Calculations on the indium–vacancy pair in elemental silicon (charge -1, spin 1, about D3d symmetry, nucleus: Si with 3 Si at 2.35 to 2.39 Å and 1 In at 2.83 Å, with the most spin, mean of 6 alike) with HSE06 hybrid DFT yield a Voronoi atomic spin population ρ of 0.200 electrons, a local s-channel spin population (PAW-sphere projection) of 0.022 electrons and an atomic p spin population ρp (PAW sphere) of 0.073 electrons.
Calculations on WCl5 + HI → WCl4I + HCl (gas-phase protonolysis) with transition-state theory with Eckart tunneling on PW6B95-D3(BJ)//ωB97X-D3(BJ) (remark: the same calculation in ωB97M-V missed its lab check on rates; strong spin-orbit coupling is left out) yield a log10 of the high-pressure-limit rate constant (cm³ molecule⁻¹ s⁻¹) at 100 °C of -15.2, a log10 of the high-pressure-limit rate constant (cm³ molecule⁻¹ s⁻¹) at 200 °C of -14.7, a log10 of the high-pressure-limit rate constant (cm³ molecule⁻¹ s⁻¹) at 300 °C of -14.4 and a log10 of the high-pressure-limit rate constant (cm³ molecule⁻¹ s⁻¹) at 400 °C of -14.1.
Calculations on gaseous CoMe(CO)4 (name: tetracarbonyl(methyl)cobalt) with binary-encounter-Bethe (BEB) theory on Hartree-Fock orbitals with an ωB97M-V threshold (remark: not checked against measurements; its ionization threshold is unsure; Hartree-Fock's electronic state may differ from DFT's) yield a ⟨σ_ion v⟩ for Maxwellian electrons at kT_e = 2 eV of 3.7e-16 m³/s, a ⟨σ_ion v⟩ for Maxwellian electrons at kT_e = 3 eV of 2.4e-15 m³/s, a ⟨σ_ion v⟩ for Maxwellian electrons at kT_e = 5 eV of 1.4e-14 m³/s and a ⟨σ_ion v⟩ for Maxwellian electrons at kT_e = 10 eV of 8.1e-14 m³/s.
With ωB97X-D3(BJ), we obtain for gaseous RuCpEt(CO)⁻ (doublet, rearranged, anion of: carbonyl(cyclopentadienyl)(ethyl)ruthenium) a zero point energy (ZPE) of 4.238 eV.
Calculations on the reaction O-H* + HfCpCl3 → O-Hf(C5H5)Cl2* + HCl (HfCpCl3 = trichloro(cyclopentadienyl)hafnium) on amorphous Al2O3 surface bearing 7.2 OH groups per nm² (1.11 nm² cell, gas at 10 Pa) with transition-state theory on HSE06-D3(BJ)//r2SCAN+rVV10 (remark: r2SCAN+rVV10 missed its lab check on sticking probabilities; a higher saddle may lie on the way; a lower path may exist; one patch of a glass that a learned potential made; other bonds change too; the slab has a lower form; with estimated vibrations) yield a decadic logarithm of the reverse reaction rate constant, k in s⁻¹, at 250 °C of 9.9 and a lg of the reactive collision probability at the surface at 250 °C of 0.0.
With PBEsol ΔSCF on r2SCAN+rVV10 geometries, we obtain for an O atom (bonded to C; O-C 1.15 Å; one of 2 alike) of intact adsorbed Co(CO)3(NO) on clean NiAl(110) slab (coverage 1.08 per nm²) (remark: not checked against measurements) a chemical shift of the oxygen 1s binding energy relative to oxygen bonded to carbon in Co(CO)3(NO) vapour, corrected by adding the work function of the adsorbate-free surface of -2.80 eV.
With r2SCAN meta-GGA, we obtain for monoclinic (P21/c) ZrO2 with Ti on 6.25% of the cation sites (clamped to the polar phase's (111) plane at 0% biaxial strain, in its own lowest orientation, one quasi-random Zr30Ti2O64 cell) (remark: not checked against measurements; the monoclinic phase is strongly distorted) a ΔE relative to the polar Pca2_1 film of 10.8 meV per formula unit.
Calculations on CO2 on the (110) surface of molybdenum with RPBE//rev-vdW-DF2 (remark: the same calculation in rev-vdW-DF2 missed its lab check) yield an E_ads (negative if bound) of -0.58 eV and an energy of formation from H2O(g), CH4(g) and H2(g) of 1.44 eV.